DFT results

## K$_2$PbSnAs$_2$ [P3m1, No. 156]
GGA-PBEsol results
remark: doubtful
static k value: 15

## Al$_2$In$_2$GaN$_5$ [R-3m, No. 166]
r²SCAN results
static k value: 37

## MgSc2O4 [R3m]
GGA-PBEsol results
static k value: 14

## Mg$_2$ZnSn$_3$O$_6$ [Fmm2, No. 42]
GGA-PBEsol results
static k value: 10

## LiAl$_3$As$_2$Se$_2$ [P-4m2, No. 115]
r²SCAN results
static k value: 8

## In$_2$AlP$_2$As [I-4m2, No. 119]
GGA-PBEsol results
remark: doubtful
static k value: 14

## barium strontium hafnium oxide (BaSrHf3O8) [Cm, No. 8]
GGA-PBEsol results
static k value: 16

## cubic ZnS, +2% uniaxial strain along [001]
r²SCAN results
static k value: 9
experiment: unstrained ZnS (β, F-43m): static permittivity = 8.3

## CsRbNa$_2$S$_2$ [P4mm, No. 99]
r²SCAN results
static k value: 8

## ScGe2TaO8 [I-4m2]
GGA-PBEsol results
static k value: 17

## HfSnGe2O8 [Cmmm]
GGA-PBEsol results
static k value: 16

## Pb$_2$H$_2$O$_2$ClBr [P3m1, No. 156]
GGA-PBEsol results
static k value: 18